DFT results

crystal, space group, theory, result, experiment
monoclinic CsCeI4, "C2/c, monoclinic", r²SCAN+U, site-projected magnetic moment of Ce 1.02 μB, -
hexagonal EuAgSb, "P63/mmc, hexagonal", r²SCAN+rVV10, site-projected magnetic moment of Eu 6.90 μB; site-projected magnetic moment of Sb -0.05 μB, -
tetragonal Ni6RhPt, "P4/mmm, tetragonal", r2SCAN, site-projected magnetic moment of Rh 0.86 μB; site-projected magnetic moment of Pt 0.33 μB, -
KSrMnO4, P212121, r²SCAN+U, site-projected magnetic moment of Mn 1.53 μB, -
orthorhombic CrCoB, "Fmmm, orthorhombic", r2SCAN, site-projected magnetic moment of Co 1.12 μB, -
triclinic CaVO3, "P-1, triclinic", r²SCAN+U, site-projected magnetic moment of V 0.78 μB, -
monoclinic Cs2Bi2PaS6, "C2/m, monoclinic", r²SCAN+rVV10, site-projected magnetic moment of Pa 0.93 μB, -
orthorhombic V3FeRh4, "Pmc21, orthorhombic", r2SCAN, site-projected magnetic moment of Fe 3.11 μB, -
orthorhombic FeCo6Ni, "Amm2, orthorhombic", r2SCAN, site-projected magnetic moment of Fe 2.91 μB; site-projected magnetic moment of Ni 0.72 μB, -
trigonal NaCaNi, "P-3m1, trigonal", r2SCAN, site-projected magnetic moment of Ni 0.22 μB, -
monoclinic La2Sc3Rh2, "C2/m, monoclinic", r2SCAN, site-projected magnetic moment of La 0.04 μB, -
trigonal TlAgNpBr6, "P-31c, trigonal", r²SCAN+U, site-projected magnetic moment of Np 3.01 μB; site-projected magnetic moment of Br -0.03 μB, -
monoclinic Co2VO3(PO4), "Cm, monoclinic", r²SCAN+U, site-projected magnetic moment of Co 2.59 μB; site-projected magnetic moment of V 0.10 μB, -
tetragonal K4U3MoO12, "I4/mmm, tetragonal", r²SCAN+U, site-projected magnetic moment of Mo 1.78 μB, -
La2EuB2N4, Immm, r2SCAN, site-projected magnetic moment of Eu 6.51 μB, -
Mn3Ni, P4/mmm, r2SCAN, site-projected magnetic moment of Ni 0.93 μB, -
trigonal Cs2AgNpI6, "P-3m1, trigonal", r²SCAN+rVV10, site-projected magnetic moment of Np 3.82 μB, -
tetragonal TlEuMo2O8, "P4/nnc, tetragonal", r2SCAN, site-projected magnetic moment of Eu 5.99 μB, -
YPuTe2, R-3m, r²SCAN+rVV10, site-projected magnetic moment of Pu 5.38 μB, -
rhombohedral CmBr2F, "R3m, rhombohedral", r²SCAN+rVV10, magnetic moment per Cm site 6.45 μB, -
orthorhombic MnUO4, "Imma, orthorhombic", r²SCAN+U, site-projected magnetic moment of Mn 4.12 μB; site-projected magnetic moment of U 0.19 μB, "ordered moment = 4.88 μB (orthorhombic, for Mn, 4.2 K)"
Rb2NpF6, P-31m, r²SCAN+U, site-projected magnetic moment of Np 2.58 μB, -
orthorhombic Na2FeTcF8, "Cmmm, orthorhombic", r²SCAN+U, site-projected magnetic moment of Fe 3.33 μB; site-projected magnetic moment of Tc -1.72 μB, -
Yb2SnTaO6, C2/m, r2SCAN, site-projected magnetic moment of Yb 0.51 μB, -
orthorhombic WNi6Pt5, "Immm, orthorhombic", r2SCAN, site-projected magnetic moment of W -0.14 μB, -
VNiPd14, P4/mmm, r2SCAN, site-projected magnetic moment of V -1.60 μB; site-projected magnetic moment of Ni 1.09 μB, -
orthorhombic C2H2Cl2Cu2N3, "Pnna, orthorhombic", r²SCAN+rVV10, site-projected magnetic moment of Cl 0.08 μB, -
monoclinic Na3PaNp2Te6, "C2/m, monoclinic", r²SCAN+rVV10, site-projected magnetic moment of Pa 1.42 μB; site-projected magnetic moment of Np 3.92 μB, -
rhombohedral Cs2UBr6Cl, "R-3, rhombohedral", r²SCAN+U, site-projected magnetic moment of U 1.32 μB; site-projected magnetic moment of Br -0.06 μB; site-projected magnetic moment of Cl -0.07 μB, -
Cs2Ni2PuS4, C2/m, r2SCAN, site-projected magnetic moment of Ni -1.09 μB; site-projected magnetic moment of Pu 4.58 μB, -
orthorhombic Eu2OI2, "Ibam, orthorhombic", r²SCAN+rVV10, site-projected magnetic moment of Eu 6.66 μB; site-projected magnetic moment of O -0.08 μB, -
tetragonal Fe2CoPdN, "P4/mmm, tetragonal", r2SCAN, site-projected magnetic moment of Fe 2.79 μB; site-projected magnetic moment of Co 1.59 μB; site-projected magnetic moment of Pd 0.37 μB; site-projected magnetic moment of N 0.05 μB, -